DFT results

Formula, System, Method, Remark, Result
amorphous InGaZnO4 of low density (5.24 g/cm³), "O atom (neighbours Ga at 1.88 Å (which has 4 O), In at 1.99 Å (4 O), Zn at 2.01 Å (4 O)), defect-free, quenched sample 3, 1 eV broadening, energy scale calibrated to ZnO's measured peak", LAK with a full core hole on r2SCAN geometries, such values missed their lab check; a learned potential made the glass, O K-edge absorption onset at a cross section of 0.25 Mb 530.49 eV; O K-edge XAS centroid (528–548 eV) 538.63 eV; O K-edge XANES peak energy (peak 1 of 3) 530.9 eV; position of the 2nd of 3 oxygen K-edge absorption peaks 535.5 eV; O K-edge absorption peak energy (3rd of 3 peaks) 543.2 eV
a-In–Ga–Zn–O with cation ratio In:Ga:Zn = 10:1:1, "O atom (of a hydroxyl; neighbours In at 2.24 Å (which has 6 O), In at 2.28 Å (6 O), In at 2.36 Å (6 O); H at 0.974 Å; 0.97 Å from the defect) at interstitial H (charge +1; as a hydroxyl; nearest metals In at 2.5 Å, In at 2.6 Å, In at 2.7 Å, In at 2.9 Å and In at 3.1 Å), smeared by 1 eV, energy axis anchored to the peak position measured for ZnO", LAK with a full core hole on r2SCAN geometries, such values missed their lab check; a learned potential made the glass; includes a lasting rearrangement of the glass, O K-edge absorption onset at a cross section of 0.25 Mb 533.56 eV; O K-edge XAS centroid (528–548 eV) 538.94 eV; oxygen K-shell absorption peak energy Ep (only peak) 535.6 eV
a-In–Ga–Zn–O with cation ratio In:Ga:Zn = 1:1:2, "O atom (neighbours Ga at 1.86 Å (which has 4 O), Zn at 1.91 Å (4 O), In at 2.13 Å (3 O); 3.41 Å from the defect) at an O vacancy (charge 0; the missing O was bonded to 1 In, 1 Ga and 2 Zn; nearest metals In at 1.5 Å, Zn at 2.2 Å, Zn at 2.3 Å, Ga at 2.7 Å and Zn at 3.5 Å), smeared by 1 eV, energy axis anchored to the peak position measured for ZnO", r2SCAN with a full core hole, such values missed their lab check; a learned potential made the glass, O K-edge absorption onset at a cross section of 0.25 Mb 532.09 eV; O K-edge XAS centroid (528–548 eV) 538.50 eV; O K-edge XANES peak energy (peak 1 of 4) 534.7 eV; position of the 2nd of 4 oxygen K-edge absorption peaks 537.1 eV; O K-edge absorption peak energy (3rd of 4 peaks) 542.4 eV; energy position of peak 4 of 4 in the O K-edge X-ray absorption near-edge structure 546.0 eV
a-In–Ga–Zn–O with cation ratio In:Ga:Zn = 4:1:1, "O atom (neighbours Zn at 1.96 Å (which has 4 O), In at 2.02 Å (5 O), In at 2.12 Å (6 O)), pristine structure from quench run 2, 1 eV line broadening, absolute energy scale set by the measured peak of ZnO", r2SCAN with a full core hole, such values missed their lab check; a learned potential made the glass, O K-edge absorption onset at a cross section of 0.25 Mb 531.26 eV; O K-edge XAS centroid (528–548 eV) 538.43 eV; O K-edge XANES peak energy (peak 1 of 3) 533.0 eV; position of the 2nd of 3 oxygen K-edge absorption peaks 538.7 eV; O K-edge absorption peak energy (3rd of 3 peaks) 541.0 eV
amorphous In-Ga-Zn oxide (In:Ga:Zn = 2:1:2), "O atom (neighbours Zn at 1.95 Å (which has 4 O), Zn at 1.96 Å (4 O), In at 2.16 Å (6 O), In at 2.51 Å (5 O)), defect-free, quenched sample 3, 1 eV broadening, energy scale calibrated to ZnO's measured peak", r2SCAN with half a core hole, such values missed their lab check; a learned potential made the glass, O K-edge absorption onset at a cross section of 0.25 Mb 531.14 eV; O K-edge XAS centroid (528–548 eV) 538.65 eV; O K-edge XANES peak energy (peak 1 of 4) 533.8 eV; position of the 2nd of 4 oxygen K-edge absorption peaks 536.7 eV; O K-edge absorption peak energy (3rd of 4 peaks) 540.4 eV; energy position of peak 4 of 4 in the O K-edge X-ray absorption near-edge structure 545.9 eV
Ga2O3 with an amorphous structure, "mean spectrum of 8 random O atoms, pristine structure from quench run 2, 1 eV line broadening, absolute energy scale set by the measured peak of ZnO", r2SCAN with half a core hole, such values missed their lab check; a learned potential made the glass, O K-edge absorption onset at a cross section of 0.25 Mb 532.98 eV; O K-edge XAS centroid (528–548 eV) 539.38 eV; O K-edge XANES peak energy (peak 1 of 2) 535.4 eV; position of the 2nd of 2 oxygen K-edge absorption peaks 538.5 eV
In2O3 with an amorphous structure, "O atom (neighbours In at 2.05 Å (which has 6 O), In at 2.07 Å (5 O), In at 2.11 Å (6 O)), pristine structure from quench run 1, 1 eV line broadening, absolute energy scale set by the measured peak of ZnO", LAK with a full core hole on r2SCAN geometries, such values missed their lab check; a learned potential made the glass, O K-edge absorption onset at a cross section of 0.25 Mb 531.47 eV; O K-edge XAS centroid (528–548 eV) 538.14 eV; O K-edge XANES peak energy (peak 1 of 3) 533.4 eV; position of the 2nd of 3 oxygen K-edge absorption peaks 538.0 eV; O K-edge absorption peak energy (3rd of 3 peaks) 546.3 eV
amorphous InGaO_x (In/Ga = 3/1), "O atom (neighbours Ga at 1.86 Å (which has 4 O), Ga at 1.90 Å (4 O), In at 2.14 Å (6 O)), pristine structure from quench run 1, 1 eV line broadening, absolute energy scale set by the measured peak of ZnO", r2SCAN with a full core hole, such values missed their lab check; a learned potential made the glass, O K-edge absorption onset at a cross section of 0.25 Mb 532.64 eV; O K-edge XAS centroid (528–548 eV) 538.42 eV; O K-edge XANES peak energy (peak 1 of 3) 535.2 eV; position of the 2nd of 3 oxygen K-edge absorption peaks 539.2 eV; O K-edge absorption peak energy (3rd of 3 peaks) 544.8 eV